DFT results

We ran r²SCAN on an Y-on-Hf substitution neighboring an Al-on-Hf substitution in ferroelectric orthorhombic hafnium(IV) oxide (global-minimum configuration found for each charge state) (remark: not checked against measurements) and found that its minimum principal component of the elastic dipole tensor for q = 0 (positive = expansive) is 4.7 eV, its intermediate eigenvalue of the elastic dipole tensor in charge state 0 (positive for lattice expansion) is 11.5 eV and its maximum eigenvalue of the elastic dipole tensor Pij for q = 0 (positive = expansive) is 13.0 eV.
When Pd on Si's site next to interstitial H in diamond cubic Si [Fd-3m] (in its lowest form at each charge) is calculated with DD-r2SCAN, the minimum principal component of the elastic dipole tensor for q = 0 (positive = expansive) is -7.8 eV, the intermediate eigenvalue of the elastic dipole tensor in charge state 0 (positive for lattice expansion) is 1.2 eV and the maximum eigenvalue of the elastic dipole tensor Pij for q = 0 (positive = expansive) is 8.5 eV.
We ran r²SCAN on a S-on-O substitution neighboring a Mg-on-Si substitution in low quartz (silicon(IV) oxide) (global-minimum configuration found for each charge state) (remark: not checked against measurements) and found that its minimum principal component of the elastic dipole tensor for q = 0 (positive = expansive) is -5.6 eV, its intermediate eigenvalue of the elastic dipole tensor in charge state 0 (positive for lattice expansion) is 2.5 eV and its maximum eigenvalue of the elastic dipole tensor Pij for q = 0 (positive = expansive) is 13.2 eV.
We ran HSE06 on Si on the C site neighboring an Al-on-Si substitution in 4H-carborundum (global-minimum configuration found for each charge state) (remark: not checked against measurements) and found that its minimum principal component of the elastic dipole tensor for q = 0 (positive = expansive) is 14.0 eV, its intermediate eigenvalue of the elastic dipole tensor in charge state 0 (positive for lattice expansion) is 30.0 eV and its maximum eigenvalue of the elastic dipole tensor Pij for q = 0 (positive = expansive) is 30.0 eV.
We ran DD-r2SCAN on Be on Ga's site next to interstitial Li in beta-Ga2O3 [C2/m] (in its lowest form at each charge) (remark: not checked against measurements) and found that its minimum principal component of the elastic dipole tensor for q = 0 (positive = expansive) is -7.8 eV, its intermediate eigenvalue of the elastic dipole tensor in charge state 0 (positive for lattice expansion) is -1.3 eV and its maximum eigenvalue of the elastic dipole tensor Pij for q = 0 (positive = expansive) is 9.4 eV.
When a Hf-on-Al substitution neighboring a F-on-O substitution in θ-aluminum(III) oxide [C2/m] (global-minimum configuration found for each charge state) is calculated with DD-r2SCAN (remark: not checked against measurements), the lowest principal value of the force dipole tensor at defect charge q = -2, Fermi level at the top of the valence band (positive when it dilates the crystal) is 17.3 eV, the intermediate principal value of the force dipole tensor (elastic dipole, positive for dilation of the crystal) in the -2 charge state, EF at the valence band top is 25.4 eV and the highest elastic dipole principal value for the defect with charge -2, Fermi level at the top of the valence band (expansion positive) is 26.9 eV.